Relaxed structures from a DFT study of Ar on Rh's site at the 1/2⟨110⟩ edge dislocation in Rh (Fm-3m)

They can include metastable forms and reference structures, such as a clean host or a free molecule. Learned potentials proposed many of the starting structures, and made any amorphous part.

The defect in the dipole's cell (ArRh743), relaxed in PBEsol with the first 506 atoms held:
744
Lattice="41.6992 0 0 0.0692 26.1953 2.3156 0 0 9.2623" pbc="T T T"
Rh 36.153 1.019 0.745
Rh 14 1.176 0.719
Rh 38.925 1.153 0.724
Rh 0.006 1.285 0.7
Rh 11.214 1.309 0.691
Rh 2.791 1.379 0.671
Rh 5.601 1.407 0.656
Rh 8.422 1.389 0.664
Rh 22.491 7.32 0.716
Rh 25.157 7.276 0.715
Rh 27.825 7.275 0.715
Rh 30.493 7.317 0.715
Rh 19.832 7.403 0.717
Rh 33.156 7.396 0.716
Rh 17.188 7.516 0.725
Rh 35.806 7.503 0.72
Rh 38.43 7.634 0.739
Rh 33.389 0.894 0.767
Rh 14.578 7.658 0.751
Rh 12.017 7.824 0.811
Rh 41.007 7.792 0.788
Rh 1.848 7.905 0.868
Rh 4.384 7.889 0.949
Rh 9.481 7.899 0.9
Rh 6.939 7.875 0.963
Rh 7.033 3.547 1.344
Rh 12.718 3.399 1.441
Rh 1.308 3.503 1.411
Rh 9.903 3.521 1.391
Rh 4.162 3.551 1.354
Rh 31.953 3.004 1.519
Rh 34.696 3.109 1.502
Rh 37.447 3.234 1.481
Rh 15.493 3.253 1.474
Rh 40.213 3.371 1.452
Rh 21.224 9.548 1.485
Rh 23.859 9.484 1.477
Rh 26.498 9.463 1.474
Rh 29.138 9.481 1.477
Rh 31.776 9.541 1.483
Rh 18.597 9.649 1.496
Rh 34.407 9.638 1.492
Rh 15.987 9.783 1.515
Rh 37.022 9.764 1.509
Rh 13.395 9.936 1.548
Rh 39.62 9.91 1.537
Rh 34.248 16.243 1.51
Rh 36.844 16.389 1.54
Rh 0.509 10.043 1.577
Rh 3.093 10.103 1.615
Rh 5.663 10.103 1.632
Rh 8.229 10.099 1.623
Rh 10.809 10.058 1.59
Rh 13.569 16.535 1.557
Rh 39.457 16.518 1.558
Rh 0.388 16.619 1.567
Rh 10.941 16.633 1.568
Rh 3.026 16.684 1.574
Rh 5.665 16.708 1.577
Rh 8.304 16.691 1.575
Rh 5.607 5.671 1.94
Rh 2.731 5.662 2.002
Rh 8.459 5.662 1.965
Rh 11.401 5.601 2.108
Rh 16.992 5.339 2.244
Rh 35.967 5.327 2.25
Rh 14.24 5.472 2.208
Rh 38.702 5.452 2.223
Rh 41.498 5.583 2.156
Rh 30.432 11.698 2.241
Rh 7.062 25.436 2.25
Rh 22.426 5.138 2.272
Rh 25.132 5.09 2.277
Rh 27.836 5.09 2.277
Rh 30.541 5.136 2.273
Rh 19.714 5.225 2.262
Rh 33.25 5.219 2.264
Rh 33.052 11.78 2.257
Rh 35.662 11.901 2.276
Rh 38.263 12.043 2.299
Rh 14.754 12.065 2.305
Rh 12.157 12.201 2.336
Rh 40.862 12.181 2.328
Rh 35.438 18.519 2.309
Rh 38.056 18.652 2.33
Rh 1.667 18.846 2.336
Rh 12.33 18.779 2.334
Rh 40.704 18.763 2.335
Rh 4.334 18.893 2.336
Rh 7.002 18.897 2.336
Rh 9.669 18.858 2.336
Rh 34.92 25 2.33
Rh 37.693 25.135 2.309
Rh 12.598 25.284 2.283
Rh 40.458 25.262 2.287
Rh 1.52 25.368 2.266
Rh 4.286 25.429 2.251
Rh 9.834 25.385 2.261
Rh 1.765 12.274 2.36
Rh 4.365 12.309 2.383
Rh 6.959 12.308 2.386
Rh 9.555 12.281 2.368
Rh 37.538 1.086 3.05
Rh 12.607 1.247 3.021
Rh 40.314 1.221 3.028
Rh 1.398 1.339 3
Rh 4.191 1.401 2.976
Rh 7.014 1.404 2.972
Rh 9.82 1.358 2.991
Rh 23.824 7.293 3.031
Rh 26.491 7.27 3.03
Rh 29.16 7.291 3.031
Rh 21.16 7.357 3.032
Rh 31.826 7.352 3.031
Rh 34.484 7.447 3.033
Rh 18.507 7.456 3.035
Rh 15.878 7.583 3.05
Rh 37.122 7.566 3.042
Rh 34.305 14.039 3.05
Rh 32.009 0.839 3.093
Rh 34.77 0.955 3.071
Rh 13.291 7.742 3.093
Rh 39.725 7.71 3.074
Rh 0.58 7.864 3.14
Rh 36.904 14.182 3.078
Rh 13.514 14.338 3.102
Rh 39.507 14.319 3.099
Rh 0.423 14.427 3.116
Rh 10.9 14.44 3.12
Rh 3.044 14.491 3.131
Rh 5.663 14.512 3.139
Rh 8.281 14.496 3.134
Rh 36.52 20.767 3.131
Rh 39.245 20.887 3.111
Rh 0.26 20.987 3.099
Rh 11.084 21.003 3.098
Rh 2.967 21.057 3.092
Rh 5.671 21.086 3.089
Rh 8.376 21.067 3.091
Rh 3.115 7.908 3.229
Rh 10.748 7.88 3.169
Rh 5.66 7.875 3.282
Rh 8.213 7.888 3.255
Rh 2.727 3.541 3.696
Rh 5.598 3.55 3.658
Rh 8.47 3.543 3.677
Rh 11.318 3.47 3.736
Rh 30.584 2.962 3.841
Rh 33.324 3.054 3.827
Rh 16.875 3.184 3.803
Rh 36.07 3.17 3.808
Rh 14.108 3.325 3.774
Rh 38.828 3.302 3.783
Rh 41.604 3.441 3.75
Rh 22.541 9.511 3.796
Rh 25.179 9.468 3.791
Rh 27.818 9.467 3.79
Rh 30.457 9.506 3.795
Rh 19.909 9.594 3.805
Rh 33.093 9.586 3.803
Rh 17.29 9.713 3.82
Rh 35.717 9.698 3.815
Rh 38.323 9.835 3.837
Rh 14.689 9.859 3.846
Rh 35.545 16.317 3.842
Rh 1.567 23.199 3.843
Rh 9.782 23.215 3.841
Rh 4.304 23.256 3.836
Rh 7.043 23.263 3.835
Rh 12.102 10.006 3.884
Rh 40.914 9.983 3.872
Rh 1.802 10.084 3.913
Rh 4.38 10.106 3.942
Rh 6.945 10.101 3.946
Rh 9.517 10.087 3.924
Rh 38.149 16.457 3.866
Rh 12.256 16.589 3.879
Rh 40.77 16.573 3.879
Rh 1.706 16.656 3.886
Rh 4.346 16.701 3.892
Rh 6.985 16.704 3.892
Rh 9.623 16.667 3.887
Rh 35.018 22.852 3.903
Rh 37.778 22.985 3.877
Rh 12.524 23.124 3.856
Rh 40.526 23.104 3.858
Rh 9.921 5.642 4.338
Rh 4.181 5.672 4.271
Rh 7.027 5.668 4.258
Rh 1.252 5.631 4.398
Rh 15.623 5.404 4.545
Rh 12.839 5.542 4.488
Rh 40.089 5.519 4.515
Rh 23.779 5.109 4.591
Rh 26.484 5.084 4.593
Rh 29.188 5.107 4.591
Rh 21.071 5.178 4.583
Rh 31.895 5.173 4.585
Rh 18.355 5.279 4.57
Rh 34.607 5.27 4.573
Rh 37.33 5.388 4.554
Rh 31.743 11.733 4.564
Rh 34.359 11.836 4.581
Rh 16.052 11.989 4.606
Rh 36.964 11.971 4.602
Rh 13.456 12.138 4.636
Rh 39.562 12.115 4.629
Rh 34.145 18.441 4.602
Rh 36.742 18.589 4.638
Rh 39.378 18.711 4.65
Rh 36.308 25.068 4.635
Rh 39.076 25.2 4.614
Rh 0.14 25.319 4.592
Rh 11.216 25.34 4.587
Rh 2.901 25.405 4.573
Rh 5.673 25.44 4.565
Rh 8.449 25.417 4.569
Rh 0.464 12.235 4.659
Rh 10.856 12.248 4.668
Rh 3.066 12.298 4.689
Rh 5.662 12.311 4.703
Rh 8.256 12.3 4.695
Rh 0.334 18.808 4.651
Rh 11.001 18.823 4.651
Rh 3 18.874 4.652
Rh 5.669 18.9 4.652
Rh 8.336 18.883 4.652
Rh 33.53 24.933 4.658
Rh 0.006 1.285 5.331
Rh 11.214 1.309 5.322
Rh 2.791 1.379 5.302
Rh 5.601 1.407 5.287
Rh 8.422 1.389 5.295
Rh 22.491 7.32 5.347
Rh 25.157 7.276 5.346
Rh 27.825 7.275 5.346
Rh 30.493 7.317 5.347
Rh 19.832 7.403 5.348
Rh 33.156 7.396 5.347
Rh 33.389 0.894 5.398
Rh 36.153 1.019 5.376
Rh 14 1.176 5.35
Rh 38.925 1.153 5.355
Rh 17.188 7.516 5.356
Rh 35.806 7.503 5.351
Rh 38.43 7.634 5.37
Rh 14.578 7.658 5.382
Rh 12.017 7.824 5.443
Rh 41.007 7.792 5.419
Rh 33.005 13.975 5.351
Rh 35.604 14.11 5.38
Rh 14.817 14.272 5.407
Rh 38.204 14.253 5.405
Rh 12.208 14.394 5.427
Rh 40.813 14.378 5.423
Rh 1.733 14.465 5.44
Rh 9.59 14.474 5.443
Rh 37.885 20.829 5.435
Rh 40.603 20.94 5.42
Rh 1.614 21.026 5.41
Rh 9.729 21.04 5.409
Rh 12.44 20.958 5.419
Rh 4.32 21.077 5.406
Rh 7.023 21.083 5.405
Rh 1.848 7.905 5.5
Rh 9.481 7.899 5.531
Rh 4.354 14.506 5.452
Rh 6.972 14.509 5.454
Rh 35.145 20.702 5.464
Rh 4.384 7.889 5.58
Rh 6.939 7.875 5.594
Rh 1.308 3.503 6.042
Rh 7.033 3.547 5.975
Rh 9.903 3.521 6.022
Rh 4.162 3.551 5.985
Rh 34.696 3.109 6.133
Rh 37.447 3.234 6.112
Rh 15.493 3.252 6.105
Rh 12.718 3.399 6.072
Rh 40.213 3.371 6.083
Rh 21.224 9.548 6.116
Rh 23.859 9.484 6.108
Rh 26.498 9.463 6.105
Rh 29.138 9.481 6.108
Rh 31.776 9.541 6.114
Rh 18.597 9.649 6.127
Rh 34.407 9.638 6.123
Rh 15.987 9.783 6.147
Rh 37.022 9.764 6.14
Rh 34.248 16.243 6.141
Rh 5.673 23.266 6.15
Rh 31.953 3.004 6.15
Rh 13.395 9.936 6.179
Rh 39.62 9.91 6.169
Rh 0.509 10.043 6.208
Rh 3.093 10.103 6.246
Rh 10.809 10.058 6.221
Rh 36.844 16.389 6.171
Rh 13.569 16.535 6.188
Rh 39.457 16.518 6.189
Rh 0.388 16.619 6.198
Rh 10.941 16.633 6.199
Rh 3.026 16.684 6.205
Rh 5.665 16.708 6.208
Rh 8.304 16.691 6.206
Rh 36.4 22.92 6.205
Rh 39.153 23.047 6.183
Rh 0.198 23.155 6.166
Rh 2.935 23.233 6.154
Rh 8.413 23.245 6.153
Rh 11.152 23.174 6.163
Rh 5.663 10.103 6.263
Rh 8.229 10.099 6.254
Rh 2.731 5.662 6.633
Rh 5.607 5.671 6.571
Rh 8.459 5.662 6.597
Rh 11.401 5.601 6.739
Rh 14.24 5.472 6.839
Rh 41.498 5.583 6.787
Rh 22.426 5.138 6.903
Rh 25.132 5.09 6.908
Rh 27.836 5.09 6.908
Rh 30.541 5.136 6.904
Rh 19.714 5.225 6.893
Rh 33.25 5.219 6.895
Rh 16.992 5.339 6.875
Rh 35.967 5.327 6.881
Rh 38.702 5.452 6.854
Rh 30.432 11.698 6.872
Rh 33.052 11.78 6.888
Rh 35.662 11.901 6.907
Rh 38.263 12.043 6.93
Rh 14.754 12.065 6.936
Rh 35.438 18.519 6.94
Rh 37.693 25.135 6.94
Rh 12.598 25.284 6.914
Rh 40.458 25.262 6.919
Rh 1.52 25.368 6.897
Rh 4.286 25.429 6.883
Rh 7.062 25.436 6.881
Rh 9.834 25.385 6.892
Rh 12.157 12.201 6.967
Rh 40.862 12.181 6.959
Rh 1.765 12.274 6.991
Rh 4.365 12.309 7.014
Rh 6.959 12.308 7.017
Rh 9.555 12.281 6.999
Rh 38.056 18.652 6.961
Rh 1.667 18.846 6.967
Rh 12.33 18.779 6.965
Rh 40.704 18.763 6.967
Rh 4.334 18.893 6.967
Rh 7.002 18.897 6.967
Rh 9.669 18.858 6.967
Rh 34.92 25 6.961
Rh 1.398 1.339 7.631
Rh 4.191 1.401 7.607
Rh 7.014 1.404 7.603
Rh 9.82 1.358 7.622
Rh 32.009 0.839 7.724
Rh 34.77 0.955 7.702
Rh 37.538 1.086 7.681
Rh 12.607 1.247 7.652
Rh 40.314 1.221 7.659
Rh 23.824 7.293 7.662
Rh 26.491 7.27 7.661
Rh 29.16 7.291 7.662
Rh 21.16 7.357 7.663
Rh 31.826 7.352 7.662
Rh 34.484 7.447 7.663
Rh 18.507 7.456 7.666
Rh 15.878 7.583 7.681
Rh 37.122 7.566 7.673
Rh 13.291 7.742 7.723
Rh 39.725 7.71 7.705
Rh 34.305 14.039 7.682
Rh 36.904 14.182 7.709
Rh 13.514 14.338 7.733
Rh 39.507 14.319 7.73
Rh 0.423 14.427 7.747
Rh 39.245 20.887 7.742
Rh 0.26 20.987 7.73
Rh 11.084 21.003 7.729
Rh 2.967 21.057 7.723
Rh 5.671 21.086 7.721
Rh 8.376 21.067 7.722
Rh 0.58 7.864 7.771
Rh 10.748 7.88 7.8
Rh 10.9 14.44 7.751
Rh 3.044 14.491 7.762
Rh 5.663 14.512 7.77
Rh 8.281 14.496 7.765
Rh 36.52 20.767 7.763
Rh 3.115 7.909 7.86
Rh 5.66 7.875 7.913
Rh 8.213 7.888 7.885
Rh 2.727 3.541 8.327
Rh 5.598 3.55 8.288
Rh 8.47 3.543 8.308
Rh 16.874 3.183 8.434
Rh 36.07 3.17 8.439
Rh 14.108 3.325 8.405
Rh 38.828 3.302 8.414
Rh 41.604 3.441 8.381
Rh 11.318 3.469 8.366
Rh 22.541 9.511 8.427
Rh 25.179 9.468 8.421
Rh 27.818 9.467 8.421
Rh 30.457 9.506 8.426
Rh 19.909 9.594 8.436
Rh 33.093 9.586 8.434
Rh 35.717 9.698 8.446
Rh 30.584 2.962 8.472
Rh 33.324 3.054 8.457
Rh 17.29 9.713 8.451
Rh 38.323 9.835 8.468
Rh 14.689 9.859 8.477
Rh 12.102 10.006 8.515
Rh 40.914 9.983 8.503
Rh 1.802 10.084 8.544
Rh 35.545 16.317 8.473
Rh 38.149 16.457 8.497
Rh 12.256 16.589 8.51
Rh 40.77 16.573 8.51
Rh 1.706 16.656 8.517
Rh 4.346 16.701 8.523
Rh 6.985 16.704 8.523
Rh 9.623 16.667 8.518
Rh 35.018 22.852 8.534
Rh 37.778 22.985 8.508
Rh 12.524 23.124 8.487
Rh 40.526 23.104 8.489
Rh 1.567 23.199 8.474
Rh 9.782 23.215 8.472
Rh 4.304 23.256 8.467
Rh 7.043 23.263 8.466
Rh 4.38 10.106 8.573
Rh 6.945 10.101 8.577
Rh 9.517 10.087 8.555
Rh 4.181 5.672 8.902
Rh 7.027 5.668 8.889
Rh 1.251 5.631 9.029
Rh 9.921 5.642 8.969
Rh 12.839 5.542 9.119
Rh 40.089 5.519 9.145
Rh 23.779 5.109 9.221
Rh 26.484 5.084 9.224
Rh 29.188 5.107 9.222
Rh 21.071 5.178 9.214
Rh 31.895 5.173 9.216
Rh 18.355 5.279 9.201
Rh 34.607 5.27 9.204
Rh 15.623 5.404 9.176
Rh 37.33 5.388 9.185
Rh 31.743 11.733 9.195
Rh 34.359 11.836 9.212
Rh 16.052 11.989 9.237
Rh 36.964 11.971 9.233
Rh 34.145 18.441 9.233
Rh 39.076 25.2 9.245
Rh 0.14 25.319 9.223
Rh 11.216 25.34 9.218
Rh 2.901 25.405 9.204
Rh 5.673 25.44 9.196
Rh 8.449 25.417 9.2
Rh 13.456 12.138 9.266
Rh 39.562 12.115 9.259
Rh 0.464 12.235 9.29
Rh 10.856 12.248 9.299
Rh 3.066 12.298 9.32
Rh 5.662 12.311 9.334
Rh 8.256 12.3 9.326
Rh 36.742 18.589 9.269
Rh 39.378 18.711 9.28
Rh 0.334 18.808 9.282
Rh 11.001 18.823 9.282
Rh 3 18.874 9.282
Rh 5.669 18.9 9.283
Rh 8.336 18.883 9.282
Rh 33.53 24.933 9.288
Rh 36.308 25.068 9.266
Rh 33.005 13.975 9.982
Rh 35.604 14.11 10.011
Rh 14.817 14.272 10.038
Rh 38.204 14.253 10.035
Rh 1.614 21.026 10.041
Rh 9.729 21.04 10.04
Rh 12.44 20.958 10.05
Rh 4.32 21.078 10.036
Rh 7.023 21.083 10.036
Rh 12.208 14.394 10.057
Rh 40.813 14.378 10.054
Rh 1.733 14.465 10.071
Rh 4.354 14.506 10.083
Rh 6.972 14.509 10.085
Rh 9.59 14.474 10.074
Rh 35.145 20.702 10.095
Rh 37.885 20.829 10.066
Rh 40.603 20.94 10.051
Rh 36.4 22.92 10.836
Rh 39.153 23.047 10.813
Rh 0.198 23.155 10.796
Rh 2.935 23.233 10.785
Rh 8.413 23.245 10.784
Rh 11.152 23.174 10.794
Rh 5.673 23.266 10.781
Rh 16.776 1.042 0.738
Rh 25.083 0.722 0.785
Rh 27.859 0.733 0.79
Rh 22.32 0.783 0.769
Rh 30.634 0.802 0.787
Rh 19.554 0.899 0.75
Rh 26.513 16.049 1.431
Rh 23.946 16.062 1.45
Rh 29.081 16.053 1.443
Rh 23.74 2.925 1.519
Rh 26.476 2.898 1.526
Rh 29.216 2.934 1.527
Rh 21.002 3.004 1.51
Rh 18.252 3.123 1.496
Rh 21.359 16.107 1.482
Rh 31.663 16.113 1.476
Rh 18.777 16.261 1.517
Rh 16.183 16.407 1.542
Rh 25.256 18.272 2.135
Rh 27.796 18.257 2.125
Rh 22.574 11.698 2.247
Rh 25.194 11.657 2.234
Rh 27.812 11.657 2.233
Rh 22.697 18.202 2.228
Rh 30.327 18.253 2.192
Rh 19.957 11.789 2.262
Rh 17.351 11.917 2.28
Rh 20.18 18.384 2.266
Rh 32.864 18.363 2.261
Rh 17.596 18.538 2.313
Rh 14.973 18.667 2.328
Rh 20.907 24.88 2.336
Rh 18.123 25.027 2.318
Rh 15.358 25.161 2.302
Rh 23.733 24.742 2.352
Rh 26.58 24.762 2.388
Rh 29.381 24.801 2.381
Rh 32.153 24.88 2.355
Rh 15.387 1.11 3.044
Rh 26.508 13.848 2.988
Rh 21.31 13.925 3.028
Rh 23.912 13.862 2.999
Rh 29.104 13.861 2.997
Rh 31.706 13.922 3.022
Rh 23.7 0.737 3.097
Rh 26.476 0.723 3.107
Rh 20.936 0.837 3.077
Rh 29.252 0.766 3.105
Rh 18.164 0.972 3.059
Rh 18.712 14.056 3.057
Rh 16.117 14.2 3.081
Rh 19.23 20.651 3.133
Rh 16.486 20.787 3.115
Rh 13.786 20.906 3.105
Rh 33.767 20.635 3.171
Rh 30.924 20.53 3.286
Rh 22.135 20.503 3.419
Rh 28.029 20.486 3.414
Rh 25.234 20.474 3.493
Rh 25.106 2.903 3.839
Rh 27.845 2.91 3.842
Rh 22.373 2.958 3.831
Rh 19.631 3.06 3.817
Rh 27.795 16.046 3.75
Rh 22.656 16.067 3.787
Rh 25.227 16.058 3.756
Rh 30.372 16.072 3.774
Rh 20.069 16.181 3.817
Rh 32.955 16.173 3.809
Rh 17.481 16.335 3.847
Rh 14.879 16.474 3.867
Rh 20.769 22.719 3.91
Rh 32.257 22.721 3.936
Rh 18.007 22.877 3.885
Rh 15.258 23.011 3.87
Rh 23.685 22.576 3.961
Rh 26.617 22.622 4.02
Rh 29.454 22.633 3.986
Rh 26.525 18.258 4.434
Rh 26.503 11.653 4.548
Rh 29.063 18.245 4.469
Rh 23.972 18.302 4.456
Rh 31.594 18.293 4.544
Rh 21.265 11.739 4.571
Rh 23.884 11.674 4.556
Rh 29.123 11.671 4.553
Rh 18.652 11.849 4.586
Rh 21.436 18.279 4.569
Rh 18.888 18.463 4.61
Rh 16.287 18.604 4.636
Rh 13.653 18.726 4.647
Rh 22.327 24.805 4.647
Rh 19.521 24.95 4.644
Rh 16.741 25.095 4.626
Rh 13.976 25.226 4.608
Rh 25.139 24.748 4.683
Rh 27.984 24.776 4.706
Rh 30.765 24.83 4.684
Rh 27.806 13.848 5.307
Rh 22.612 13.895 5.326
Rh 25.212 13.852 5.305
Rh 30.404 13.885 5.324
Rh 25.084 0.722 5.416
Rh 27.867 0.74 5.425
Rh 22.316 0.785 5.401
Rh 30.633 0.8 5.417
Rh 19.549 0.903 5.382
Rh 16.776 1.041 5.368
Rh 20.01 13.986 5.36
Rh 17.414 14.127 5.384
Rh 20.529 20.575 5.45
Rh 17.831 20.722 5.436
Rh 15.137 20.849 5.425
Rh 32.358 20.577 5.531
Rh 26.647 20.487 5.737
Rh 29.477 20.502 5.671
Rh 23.718 20.513 5.775
Rh 21.003 3.004 6.141
Rh 18.254 3.121 6.126
Rh 26.514 16.047 6.065
Rh 21.364 16.119 6.12
Rh 23.949 16.058 6.078
Rh 29.082 16.053 6.075
Rh 31.663 16.113 6.107
Rh 18.778 16.264 6.149
Rh 23.741 2.925 6.153
Rh 26.474 2.898 6.157
Rh 29.215 2.933 6.158
Rh 16.183 16.407 6.174
Rh 22.175 22.634 6.213
Rh 19.383 22.815 6.219
Rh 33.642 22.786 6.233
Rh 16.63 22.949 6.193
Rh 13.887 23.07 6.176
Rh 25.187 22.608 6.316
Rh 28.036 22.628 6.323
Rh 30.86 22.669 6.274
Rh 25.247 18.275 6.747
Rh 22.722 18.251 6.834
Rh 27.797 18.252 6.758
Rh 30.328 18.252 6.822
Rh 22.574 11.699 6.878
Rh 25.194 11.658 6.865
Rh 27.813 11.656 6.864
Rh 19.957 11.789 6.893
Rh 17.352 11.918 6.912
Rh 20.179 18.389 6.912
Rh 32.864 18.363 6.893
Rh 17.593 18.537 6.942
Rh 18.128 25.026 6.948
Rh 15.357 25.161 6.933
Rh 14.973 18.668 6.958
Rh 23.72 24.759 6.972
Rh 26.566 24.763 7.015
Rh 29.374 24.796 7.01
Rh 20.921 24.874 6.96
Rh 32.151 24.879 6.986
Rh 23.912 13.862 7.63
Rh 26.506 13.855 7.621
Rh 29.103 13.861 7.629
Rh 23.7 0.739 7.726
Rh 26.47 0.719 7.734
Rh 20.934 0.841 7.706
Rh 29.253 0.766 7.737
Rh 18.163 0.972 7.69
Rh 15.386 1.111 7.675
Rh 21.312 13.928 7.66
Rh 31.706 13.923 7.653
Rh 18.712 14.056 7.687
Rh 16.117 14.2 7.711
Rh 21.861 20.486 7.723
Rh 16.477 20.786 7.742
Rh 13.778 20.905 7.736
Rh 33.768 20.636 7.803
Rh 19.184 20.661 7.754
Rh 30.928 20.53 7.909
Rh 25.293 20.5 8.002
Rh 28.045 20.494 8.026
Rh 25.232 16.047 8.383
Rh 22.654 16.069 8.41
Rh 27.797 16.051 8.382
Rh 30.371 16.074 8.405
Rh 20.067 16.179 8.445
Rh 32.956 16.173 8.44
Rh 25.108 2.904 8.471
Rh 27.844 2.908 8.474
Rh 22.372 2.958 8.463
Rh 19.629 3.06 8.45
Rh 17.481 16.337 8.478
Rh 14.878 16.474 8.498
Rh 23.624 22.638 8.478
Rh 17.999 22.88 8.518
Rh 15.255 23.011 8.5
Rh 29.461 22.634 8.615
Rh 20.807 22.726 8.553
Rh 32.256 22.721 8.566
Rh 26.605 22.617 8.659
Rh 23.99 18.22 9.102
Rh 29.063 18.245 9.101
Rh 26.516 18.293 9.06
Rh 21.264 11.738 9.201
Rh 23.884 11.673 9.186
Rh 26.504 11.653 9.178
Rh 29.123 11.671 9.184
Rh 18.652 11.848 9.217
Rh 21.455 18.296 9.192
Rh 31.594 18.294 9.175
Rh 18.893 18.468 9.243
Rh 13.975 25.226 9.24
Rh 16.288 18.604 9.269
Rh 13.654 18.727 9.278
Rh 25.126 24.734 9.314
Rh 22.326 24.809 9.292
Rh 27.981 24.775 9.329
Rh 30.764 24.831 9.314
Rh 19.516 24.952 9.269
Rh 16.741 25.095 9.256
Rh 25.211 13.849 9.939
Rh 27.805 13.85 9.937
Rh 22.612 13.887 9.96
Rh 30.405 13.884 9.955
Rh 20.01 13.983 9.989
Rh 17.415 14.129 10.016
Rh 20.493 20.56 10.078
Rh 17.816 20.722 10.069
Rh 15.136 20.849 10.054
Ar 23.543 20.616 10.226
Rh 32.352 20.578 10.164
Rh 29.498 20.505 10.298
Rh 26.7 20.488 10.374
Rh 19.375 22.803 10.842
Rh 16.627 22.948 10.826
Rh 13.886 23.07 10.808
Rh 22.114 22.697 10.911
Rh 30.862 22.673 10.909
Rh 33.643 22.785 10.864
Rh 25.258 22.634 10.987
Rh 28.057 22.627 10.951
